Calculations on tetragonal ZrTaC2 (space group P4/mmm) with PET-OMat-S (machine-learned potential) yield a heat of formation of -0.8 eV/atom. With DFT-PBE, we obtain for tetragonal LuBi2O4Br (space group P4/mmm) a heat of formation of -2.0 eV/atom. With PET-OMat-S (machine-learned potential), we obtain for tetragonal NbNiCo2 (space group P4/mmm) a heat of formation of -0.2 eV/atom. With DFT-PBE, we obtain for tetragonal ordered Zr0.5Ti0.5N (space group P4/mmm) a heat of formation of -1.7 eV/atom. Calculations on trigonal In5GaP6 (space group P31m) with PET-OMAD-S (machine-learned potential) yield a heat of formation of -0.2 eV/atom. With revPBE+D3(BJ), we obtain for monoclinic Sn2CGe (space group Cm) (remark: doubtful: it includes the strain energy of another functional's geometry) a heat of formation of 0.5 eV/atom. With DFT (r2SCAN), we obtain for cubic ZrNF (zirconium nitride fluoride) (space group F-43m) a heat of formation of -2.7 eV/atom. Calculations on hexagonal WSn2 (space group P6222) with DFT-PBE yield a heat of formation of 0.5 eV/atom. With PET-OMat-S+D3(BJ) (machine-learned potential), we obtain for trigonal TiSiC2 (space group P3m1) a heat of formation of -0.2 eV/atom. With DFT (LDA), we obtain for orthorhombic RbKS3 (space group Cmc21) (remark: doubtful: it includes the strain energy of another functional's geometry) a heat of formation of -0.9 eV/atom. With MACE-MPA-0 (machine-learned potential), we obtain for trigonal Pd2CoNi (space group P3m1) a heat of formation of 0.1 eV/atom. With MACE-MPA-0 (machine-learned potential), we obtain for tetragonal Ba2AlSbO6 (space group P4/mmm) a heat of formation of -2.5 eV/atom. Calculations on tetragonal PbSn4S5 (space group I4/mmm) with DFT (LDA) (remark: doubtful: it includes the strain energy of another functional's geometry) yield a heat of formation of -0.5 eV/atom. With DFT-PBEsol, we obtain for orthorhombic FeNiBi2 (space group Cmmm) a heat of formation of 0.2 eV/atom. With DFT (LDA), we obtain for rhombohedral Ga2AlN3 (space group R3) (remark: doubtful: it includes the strain energy of another functional's geometry) a heat of formation of -1.0 eV/atom. With DFT-PBEsol, we obtain for SnSi2Ge3 (space group Imm2) a heat of formation of 0.0 eV/atom.